Computed values

Formula, Space group, Theory, Result
Al4IrLaSi2, P4/mmm, DFT (r2SCAN), real part of the relative permittivity at 633 nm 3.1; Im(ε) at 633 nm 25
Pt9CrNb2, P4/mmm, DFT (r2SCAN), ρλ product along the least favorable axis 47.1 ×10⁻¹⁶ Ω m²; current spin polarization 31 %
Ir2CoLuB2, Cmmm, DFT (r2SCAN), real part of the relative permittivity at 633 nm 3.1; Im(ε) at 633 nm 22
PdCo3Ti4, R-3m, DFT (r2SCAN), magnetization M 0.27 μB per atom
Sc2Ru3Al, P63/mmc, DFT (r2SCAN), E_f -0.53 eV/atom
silver zinc phosphate (AgZnPO4), P21, DFT (r2SCAN), n(O 2p) per atom summed over filled states 5.1; centroid of the occupied O 2p PDOS (E_VBM = 0) -3.69 eV
V2DyRb3O8, P-3m1, DFT (r2SCAN), average volume per atom 17.5 Å3/atom
Y2CaSe2S2, P2/m, r2SCAN+rVV10, B0 50 GPa
ReLi3H8, I-42m, hybrid DFT (HSE06), calculated smallest valence-to-conduction band separation at the same k-point 3.94 eV; calculated band gap with SOC 3.92 eV; calculated minimum vertical band gap in the presence of SOC 3.92 eV
BaAu2In, R-3m, DFT (r2SCAN), real part of the relative permittivity at 633 nm -6.0; Im(ε) at 633 nm 7.9
La5AuAl19, I4mm, DFT (r2SCAN), "color coordinate L* 81; a* 3; CIELAB b* (+ yellow, − blue) -2; CIELAB chroma 3"
Ti2Si2O7, C2/m, GW (G₀W₀@r2SCAN), calculated band gap Eg 3.10 eV